Calculations on Sm₂(CN₂)₃ (R3̄c, rhombohedral) with r2SCAN meta-GGA yield a shear modulus of 18 GPa and a modulus of elasticity of 51 GPa. Calculations on Hf₁₂Sn₃TaO₃₂ (C2, monoclinic) with r2SCAN meta-GGA yield a shear modulus of 78 GPa and a modulus of elasticity of 205 GPa. Calculations on Cs₂CoO₃ (Cmce, orthorhombic) with r2SCAN meta-GGA yield a shear modulus of 15 GPa and a modulus of elasticity of 38 GPa. Calculations on TiNb₅C₅ (Cm, monoclinic) with DFT (PBEsol) yield a shear modulus of 177 GPa and a modulus of elasticity of 432 GPa. With DFT (PBEsol), we obtain for Y₂CuGe₃ (Fmmm, orthorhombic) a shear modulus of 63 GPa and a modulus of elasticity of 154 GPa. Calculations on CaLaZnNbO6 (Pc) (no spin) with r2SCAN meta-GGA yield a shear modulus of 63.3 GPa and a modulus of elasticity of 168 GPa. Calculations on cadmium germanium phosphide chalcopyrite with r2SCAN+rVV10 yield a shear modulus of 39 GPa and a modulus of elasticity of 99 GPa. Calculations on Ba₄Ce₂O₇ (Cmce, orthorhombic) with r2SCAN meta-GGA yield a shear modulus of 22 GPa and a modulus of elasticity of 58 GPa. With r2SCAN meta-GGA, we obtain for SrLaN4 (C2) a shear modulus of 40 GPa and a modulus of elasticity of 104 GPa. Calculations on HfTi2C (Cmmm) with r2SCAN meta-GGA yield a shear modulus of 77 GPa and a modulus of elasticity of 194 GPa. Calculations on GdPt2Zn3 (P6/mmm) with r2SCAN meta-GGA yield a shear modulus of 53 GPa and a modulus of elasticity of 141 GPa. Calculations on LiTi5Te10 (P-1) with r2SCAN+rVV10 yield a shear modulus of 22 GPa and a modulus of elasticity of 53 GPa.